DFT results

DFT (r2SCAN) gives hexagonal PdAuAl in #189 an atomic volume of 15.4 Å³/atom.
r²SCAN+rVV10 predicts that TlPb2NpCl8 in Pmmm has a ΔH_f of -1.73 eV atom⁻¹.
DFT (r2SCAN) predicts that K2SmMoO4(PO4) in Ibca has a Pugh ratio (K/G) of 2.40, a longitudinal wave speed c_L of 4.82 km s⁻¹, a S-wave velocity V_S of 2.49 km s⁻¹, an average sound speed v_avg of 2.79 km s⁻¹, a Debye temperature θ_D of 327 K and a minimum lattice contribution to the thermal conductivity of 0.84 W m⁻¹ K⁻¹.
DFT (r2SCAN) gives tetragonal TiMn3Rh4 in #123 a magnetization M of 0.00 μ_B/atom.
hybrid DFT (HSE06) predicts that orthorhombic MnSn2S3 in #62 has a calculated minimum direct band gap of 1.00 eV and a calculated E_g (with SOC) of 0.97 eV.
DFT (r2SCAN) gives tetragonal ordered Mg0.9375Zn0.0625O in #123 a valence-band separation E_v1 − E_v2 of 0.14 eV.
r²SCAN + SOC gives cubic N2O4 in Im-3 a VB spin splitting of 0.00 meV, a VB spin-splitting coefficient α of 0.00 eV Å, a conduction-band split-off energy of 0.005 eV, a CB spin splitting of 0.00 meV and a spin-splitting parameter α of the conduction band of 0.00 eV Å.
DFT (r2SCAN) predicts that monoclinic ordered Ba0.25Sr0.75SnO3 in #6 has an electric field gradient V_zz at Ba of -4.91 ×10²¹ V/m², a Ba-site field-gradient asymmetry parameter of 0.21, a magnitude of the Ba quadrupole coupling constant of 28.0 MHz and a highest nuclear quadrupole resonance frequency of barium of 14.1 MHz.
r²SCAN+rVV10 predicts that monoclinic MnSn5Se6 in #12 has a NN Mn–Se separation of 2.74 angstrom and a NN Sn–Se separation of 2.88 angstrom.
DFT (r2SCAN) predicts that tetragonal TaPd15Sn4 in #123 has an optical absorption per unit volume of a small spherical particle in water between 400 and 700 nm of 13 μm²/μm³ and an optical absorption per unit volume of a small spherical particle in water between 700 and 1350 nm of 2.5 μm²/μm³.
r²SCAN+rVV10 gives trigonal Li2Pt(OH)6 in #147 an average electron effective mass of 1.50 m_e.
r²SCAN+rVV10 shifted to the HSE06 gap gives C16H12FeN8 in C2/c a refractive index at 589 nm at 14° to the c axis of 1.80, a refractive index n along [010] at λ = 589 nm of 1.87 and an index of refraction at 47° to the a-axis for a wavelength of 589 nm of 1.97.
DFT (r2SCAN) predicts that monoclinic Ba2Cd(OH)6 in #14 has an average electron effective mass of 0.42 m_e.
DFT (r2SCAN) predicts that tetragonal La2YAg3 in #123 has a NN Y–Ag separation of 3.12 angstrom and a NN La–Ag separation of 3.29 angstrom.
r²SCAN+U gives orthorhombic MnCr2IrO8 in #65 a calculated E_g (with SOC) of 0.00 eV.
r²SCAN shifted to the HSE06 gap gives Y5As2O10Br in C2/m a photon energy hν at the 1 per micron onset of direct absorption of 4.26 eV, a calculated optical absorption onset relative to E_g of 0.14 eV, a photon energy hν at the 10 per micron onset of direct absorption of 4.35 eV, a 589 nm absorption coefficient due to k-conserving transitions of 0.00 per μm and a theoretical maximum power conversion efficiency of a 0.5 μm thick solar cell from direct absorption of 0.0 %.
r²SCAN+U predicts that red-phase NaCoPO4 has a ΔH_f of -2.23 eV atom⁻¹.
DFT (r2SCAN) predicts that AgPt2S3 in P-3m1 has a m_h (∥ ab) of 0.69 m_e and a m_h* (∥ c) of 1.0 m_e.
DFT (r2SCAN) gives hexagonal DyMn6Ge6 in #191 a free-carrier plasma frequency of 2.05 eV, an rms Fermi velocity ⟨v_F²⟩^(1/2) of 3.20 ×10⁵ m/s, a resistivity–mean free path product (ρλ) of 39.0 ×10⁻¹⁶ Ω m², a smallest intraband plasma frequency of 1.25 eV, a largest intraband plasma frequency of 2.35 eV and a ρ_0λ along the best axis of 30.3 ×10⁻¹⁶ Ω m².
r²SCAN+rVV10 predicts that monoclinic Na2Sr3PaS6 in #12 has a ΔH_f of -2.10 eV atom⁻¹.
DFT (r2SCAN) gives orthorhombic VFeAs2 in #26 a ρλ product along the least favorable axis of 168 ×10⁻¹⁶ Ω m².
r²SCAN+rVV10 gives CsNb6I11 in P6322 an occupation n_5p per Cs atom of 6.0, a centre of gravity of the occupied Cs 5p states with respect to the top of the valence band of -9.17 eV, an occupation n_4d per Nb atom of 4.2, a centre of gravity of the occupied Nb 4d states with respect to the top of the valence band of -1.66 eV, an occupation n_5p per I atom of 5.2 and a centre of gravity of the occupied I 5p states with respect to the top of the valence band of -3.24 eV.
DFT (r2SCAN) predicts that tetragonal Rb3Np2O5F2 in #139 has a m_h (∥ ab) of 5.7 m_e.
r²SCAN+rVV10 predicts that triclinic C28H34CoN4O12 in #2 has a magnetic moment at the Co site of 2.59 μB.